Computed values

Experiment gives bulk O3TiZn (R-3) a band gap of 3.06 eV. With r²SCAN, we obtain for a (0001)-oriented ilmenite-type O3TiZn surface [R-3] (film thickness 9.2 Å) a calculated band-gap energy of 3.61 eV.
In experiments on CsI (Pm-3m), the band gap is 6.4 eV (host lattice of activated phosphor). With HSE, we obtain for CsI [Fm-3m] a calculated band-gap energy of 4.90 eV.
With GGA-PBE, we obtain for a (11-20)-oriented AgAsBiI surface [R3m] (film thickness 6.2 Å) (remark: doubtful: the cells may differ in a second way, such as a distortion that only some of them made, so their differences needn't come from the stated change) a calculated band-gap energy of 0.00 eV.
Experimentally, Mg0.5Zn0.5O (alloy) has a band gap of 4.5 eV (film). With PBE+D3(BJ), we obtain for a (11-20)-oriented ordered Mg0.5Zn0.5O surface [R3m] (film thickness 4.9 Å) a calculated band-gap energy of 2.06 eV.
Calculations on Ge2TiV [Immm] with GGA-PBEsol yield a calculated band-gap energy of 0.00 eV.
With r²SCAN, we obtain for a (11-20)-oriented norsethite BaC2MgO6 surface [R-3m] (film thickness 5.1 Å) a calculated band-gap energy of 4.62 eV.
Experimentally, bulk MgSe (zinc blende, F-43m) has a band gap of 4.05 eV (300 K). Calculations on a (11-20)-oriented wurtzite MgSe surface (film thickness 6.3 Å) with PBEsol+D3 yield a calculated band-gap energy of 2.78 eV.
With GGA-PBE, we obtain for CdTe3Zn2 [P3m1] a calculated band-gap energy of 0.71 eV.